Simulation summary

| Crystal | Symmetry | Functional | Remark | Bulk modulus [GPa] |
|---|---|---|---|---|
| WMo₃S₈ | Imm2 | GFN1-xTB (tight binding) | doubtful: it relaxed to a cell whose proportions differ from the given one's by over 8% | 56 |
| Be₄CdS₅ | R3m | PET-MAD-S 1.6 (machine-learned potential) | - | 83 |
| Mg₃S₂Se | I4̄m2 | DFT (PBEsol) | - | 55 |
| Ti₂ZrHfN₄ | Pmmm | DFT (PBEsol) | - | 280 |